{"compound": "MoTaS4", "space_group": "Cmm2", "method": "r²SCAN+rVV10", "nearest-neighbour Mo–S distance [Å]": 2.42, "nearest-neighbour Ta–S distance [Å]": 2.44}
{"compound": "GaNi6Hf", "space_group": "P4/mmm", "method": "r2SCAN meta-GGA", "nearest-neighbour Ni–Ga distance [Å]": 2.48, "smallest nickel–nickel separation d_min [Å]": 2.48, "nearest-neighbour Hf–Ni distance [Å]": 2.58}
{"compound": "CuZnIrO4", "space_group": "Imma", "method": "r²SCAN+U", "nearest-neighbour Cu–O distance [Å]": 1.97, "nearest-neighbour Zn–O distance [Å]": 1.98, "nearest-neighbour Ir–O distance [Å]": 2.00}
{"compound": "In2MgY3", "space_group": "Cmmm", "method": "r2SCAN meta-GGA", "nearest-neighbour Y–In distance [Å]": 3.17, "nearest-neighbour Y–Mg distance [Å]": 3.25}
{"compound": "EuCaRb2Sb2", "space_group": "P-4m2", "method": "r²SCAN+rVV10", "nearest-neighbour Ca–Sb distance [Å]": 3.20, "nearest-neighbour Eu–Sb distance [Å]": 3.20, "nearest-neighbour Rb–Sb distance [Å]": 3.68}
{"compound": "C10H6Br4Cl2CoN2", "space_group": "P-4b2", "method": "r²SCAN+rVV10", "nearest-neighbour C–H distance [Å]": 1.08, "nearest-neighbour C–N distance [Å]": 1.34, "smallest carbon–carbon separation d_min [Å]": 1.38, "nearest-neighbour C–Br distance [Å]": 1.89, "nearest-neighbour Co–N distance [Å]": 2.16, "nearest-neighbour Co–Cl distance [Å]": 2.47}
{"compound": "RhLaSr2O6", "space_group": "P21/c", "method": "r2SCAN meta-GGA", "nearest-neighbour Rh–O distance [Å]": 1.96, "nearest-neighbour La–O distance [Å]": 2.35, "nearest-neighbour Sr–O distance [Å]": 2.54}
{"compound": "C10H10Br4Cl2CuN2", "space_group": "C2/c", "method": "r²SCAN+rVV10", "nearest-neighbour N–H distance [Å]": 1.03, "nearest-neighbour H–C distance [Å]": 1.08, "smallest carbon–carbon separation d_min [Å]": 1.38, "nearest-neighbour C–Cl distance [Å]": 1.72, "nearest-neighbour Cu–Br distance [Å]": 2.37}
{"compound": "IrRbCs2O6", "space_group": "Fm-3m", "method": "r2SCAN meta-GGA", "nearest-neighbour Ir–O distance [Å]": 1.84, "nearest-neighbour Rb–O distance [Å]": 2.75, "nearest-neighbour Cs–O distance [Å]": 3.28}
{"compound": "Mn20Si12C", "space_group": "P2/m", "method": "r2SCAN meta-GGA", "nearest-neighbour Mn–C distance [Å]": 2.02, "nearest-neighbour Mn–Si distance [Å]": 2.40, "smallest manganese–manganese separation d_min [Å]": 2.41}
{"compound": "KSrYCl6", "space_group": "P-31c", "method": "r²SCAN+rVV10", "nearest-neighbour Y–Cl distance [Å]": 2.64, "nearest-neighbour Sr–Cl distance [Å]": 2.88, "nearest-neighbour K–Cl distance [Å]": 3.11}
{"compound": "C10H9N3O3", "space_group": "P-1", "method": "r²SCAN+rVV10", "nearest-neighbour H–O distance [Å]": 0.99, "nearest-neighbour C–H distance [Å]": 1.08, "nearest-neighbour C–O distance [Å]": 1.24, "smallest nitrogen–nitrogen separation d_min [Å]": 1.30, "nearest-neighbour C–N distance [Å]": 1.36, "smallest carbon–carbon separation d_min [Å]": 1.37}
{"compound": "FeLa2B10", "space_group": "Pbam", "method": "r2SCAN meta-GGA", "smallest boron–boron separation d_min [Å]": 1.71, "nearest-neighbour Fe–B distance [Å]": 2.13, "nearest-neighbour La–B distance [Å]": 2.92}
{"compound": "Ag2Rh2Mg3", "space_group": "Cmmm", "method": "r2SCAN meta-GGA", "nearest-neighbour Mg–Rh distance [Å]": 2.63, "smallest silver–silver separation d_min [Å]": 2.78}
{"compound": "Co2YLaSi2", "space_group": "P4mm", "method": "r2SCAN meta-GGA", "nearest-neighbour Co–Si distance [Å]": 2.33, "nearest-neighbour Y–Co distance [Å]": 2.86, "nearest-neighbour La–Co distance [Å]": 3.04}
{"compound": "Ru2Sc2Y3", "space_group": "C2/m", "method": "r2SCAN meta-GGA", "nearest-neighbour Sc–Ru distance [Å]": 2.58, "nearest-neighbour Y–Ru distance [Å]": 2.91}
{"compound": "NaRb4At5", "space_group": "R-3m", "method": "r²SCAN+rVV10", "nearest-neighbour Na–At distance [Å]": 3.41, "nearest-neighbour Rb–At distance [Å]": 3.71}
{"compound": "PdPt2Ge4", "space_group": "C2/m", "method": "r2SCAN meta-GGA", "smallest germanium–germanium separation d_min [Å]": 2.50, "nearest-neighbour Pt–Ge distance [Å]": 2.50, "nearest-neighbour Pd–Ge distance [Å]": 2.54}
{"compound": "PuAcK2Se4", "space_group": "P2/m", "method": "r²SCAN+rVV10", "nearest-neighbour Pu–Se distance [Å]": 2.96, "nearest-neighbour Ac–Se distance [Å]": 3.09, "nearest-neighbour K–Se distance [Å]": 3.28}
{"compound": "ZrCrInS3", "space_group": "Cmcm", "method": "r2SCAN meta-GGA", "nearest-neighbour Cr–S distance [Å]": 2.39, "nearest-neighbour Zr–S distance [Å]": 2.57, "nearest-neighbour In–Cr distance [Å]": 3.01}
{"compound": "Co3Mg2As", "space_group": "R-3m", "method": "r2SCAN meta-GGA", "nearest-neighbour Co–As distance [Å]": 2.38, "nearest-neighbour Mg–Co distance [Å]": 2.78}
{"compound": "AlAgKF6", "space_group": "C2", "method": "r2SCAN meta-GGA", "nearest-neighbour Al–F distance [Å]": 1.76, "nearest-neighbour Ag–F distance [Å]": 2.13, "nearest-neighbour K–F distance [Å]": 2.61}
{"compound": "Rb2SbOF5", "space_group": "I4mm", "method": "r2SCAN meta-GGA", "nearest-neighbour Sb–O distance [Å]": 1.84, "nearest-neighbour Sb–F distance [Å]": 1.95, "nearest-neighbour Rb–F distance [Å]": 3.03}
{"compound": "CsUF6 (caesium hexafluorouranate(V))", "space_group": "R-3", "method": "r²SCAN+U", "nearest-neighbour U–F distance [Å]": 2.08, "nearest-neighbour Cs–F distance [Å]": 3.10}
{"compound": "In2Po5", "space_group": "C2/m", "method": "r²SCAN+rVV10", "nearest-neighbour In–Po distance [Å]": 2.85, "smallest polonium–polonium separation d_min [Å]": 3.19}
{"compound": "AgZrO(PO4)", "space_group": "C2/c", "method": "r2SCAN meta-GGA", "nearest-neighbour P–O distance [Å]": 1.54, "nearest-neighbour Zr–O distance [Å]": 2.02, "nearest-neighbour Ag–O distance [Å]": 2.20}
{"compound": "MgFeCo", "space_group": "Imma", "method": "r2SCAN meta-GGA", "nearest-neighbour Fe–Co distance [Å]": 2.44, "nearest-neighbour Mg–Co distance [Å]": 2.82}
{"compound": "SnIn12Ca3", "space_group": "P4/mmm", "method": "r2SCAN meta-GGA", "smallest indium–indium separation d_min [Å]": 3.26, "nearest-neighbour Ca–In distance [Å]": 3.32, "nearest-neighbour In–Sn distance [Å]": 3.32}
{"compound": "Ge2IBr3", "space_group": "C2/m", "method": "r²SCAN+rVV10", "nearest-neighbour Ge–Br distance [Å]": 2.61, "nearest-neighbour Ge–I distance [Å]": 2.90}
{"compound": "Bi2NiInO6", "space_group": "Pc", "method": "r²SCAN+U", "nearest-neighbour Ni–O distance [Å]": 2.06, "nearest-neighbour In–O distance [Å]": 2.16, "nearest-neighbour Bi–O distance [Å]": 2.17}
{"compound": "BaCaPt10", "space_group": "Pmmm", "method": "r2SCAN meta-GGA", "smallest platinum–platinum separation d_min [Å]": 2.65, "nearest-neighbour Ca–Pt distance [Å]": 3.07, "nearest-neighbour Ba–Pt distance [Å]": 3.20}
{"compound": "Au2CuAl", "space_group": "Cm", "method": "r2SCAN meta-GGA", "nearest-neighbour Cu–Al distance [Å]": 2.61, "nearest-neighbour Au–Cu distance [Å]": 2.66, "nearest-neighbour Au–Al distance [Å]": 2.67}